Calculated properties

With rev-vdW-DF2, we obtain for the dissociation of MoO2(NH2)Br2* into MoO2Br2* and NH2* on Mo/N-terminated β-Mo2N(001) (remark: further bonds break past the saddle) a r(Mo···N) of the scissile bond in the transition structure of 2.85 Å, a TS imaginary mode frequency with a frozen slab (absolute value) of 168 1/cm, a transition-state net Bader charge of the adsorbate of -1.68 e and a zero-point energy correction to the forward activation energy of -0.03 eV.